compound  space group  case  theory  remark  result
SrCa₂Cd  P4mm  -  r²SCAN  doubtful  mean Fermi velocity 3.758 10⁵ m/s
ZrGa₂Si  P4/mmm  on the lattice of ZrGa2Al  DFT-LDA  doubtful  mean Fermi velocity 6.150 10⁵ m/s
Ti₂Rh  I4/mmm  -  LAK  -  mean Fermi velocity 4.278 10⁵ m/s
Hf₂ZnN  R3̄m  +1.2% biaxial strain in the (0001) plane  r²SCAN+D3(BJ)-ATM  doubtful  mean Fermi velocity 5.006 10⁵ m/s
AuSnSb₂  Cmmm  at 2 GPa  TM  -  mean Fermi velocity 9.503 10⁵ m/s
CsCl-type iron monosilicide  -  -2% biaxial strain in the (110) plane  DFT-LDA  -  mean Fermi velocity 1.822 10⁵ m/s; energy relative to the unstrained cell 12.56 meV/atom; mean in-plane stress, positive in tension -10.61 GPa
TaPd  P4/nmm  -3% biaxial strain in the (001) plane  GGA-PBEsol  doubtful  mean Fermi velocity 4.469 10⁵ m/s
W3Ti  Fm-3m  on the lattice of W3Mo  HISS  -  mean Fermi velocity 6.821 10⁵ m/s
Mg₂ZnNi  P4/mmm  -  WC  doubtful  mean Fermi velocity 7.684 10⁵ m/s
B2 MnPd  Pm3̄m  -2% biaxial strain in the (110) plane  r²SCAN  not the ground state; doubtful  mean Fermi velocity 6.009 10⁵ m/s; energy relative to the unstrained cell 5.866 meV/atom
Ca₂CuIn  P4/mmm  on the lattice of Ca2AgIn  DFT-LDA  doubtful  mean Fermi velocity 4.685 10⁵ m/s
NbRuMo₂  F4̄3m  -  HSE  doubtful  mean Fermi velocity 4.179 10⁵ m/s